Simulation summary

compound, space group, system, functional, remark, calculated E_g [eV], expt.
CdTeMoO6, P-421m, +3% uniaxial strain along [110], PBE0, -, 5.0, "unstrained CdTeMoO6 (tetragonal, P-421m): band gap 3.59 eV"
Au, Fm-3m, -2.4% uniaxial strain along [110], LDA, -, 0.0, "unstrained Au (Fm-3m): band gap 0 eV (a metal, no gap)"
tetragonal Ta₂Au₃, No. 139, under uniaxial strain of -1% in the [100] direction, r²SCAN, -, 0.0, -
rhombohedral MgCdZn₂S₄, No. 160, under biaxial strain of +0.75% in the (0001) plane, LDA, -, 1.6, -
rhombohedral Ti₂V₂C₃, No. 160, at 3 GPa, optB86b-vdW, -, 0.0, -
tetragonal Rb₃AlF₆, No. 139, -, LDA, -, 5.2, -
La2Ir3CuIn4, P-4m2, -, r2SCAN+D3(BJ)+SOC, -, 0.0, -
orthorhombic ZnGeO₃, No. 38, -, evGW@r2SCAN, -, 4.9, -
tetragonal BaAl₂ZrO₆, No. 121, -, HSE06@PBE, -, 4.7, -
Sn2GeS6, R-3, -, HSE06, -, 2.0, -
KTaF6, P42/mcm, -, r²SCAN, -, 7.1, -
hexagonal Zr₄GeCdC₂, No. 187, -, MS-B86bl, -, 0.0, -
triclinic Na₄Al₄As₃P, No. 1, -, sX-LDA, -, 0.6, -
LaCuO3, R-3c, -1% biaxial strain in the (0001) plane, PBEsol+DMFT, -, 0.0, -
rhombohedral ZnPb₄S₅, No. 166, -, r²SCAN, -, 0.5, -
hexagonal LaFe₂Si, No. 194, -, HSE06, doubtful: the cell isn't fully relaxed, 0.0, -